Calculated properties

Substitutional sulfur in diamond cubic Si (space group Fd-3m, No. 227) (+1 charge state, S = 1/2, nearly tetrahedral (Td) symmetry) was studied in DD-PBE0 on HSE06 geometries, where its total sulfur spin population equals 0.05 electrons and its total silicon spin population equals 0.96 electrons.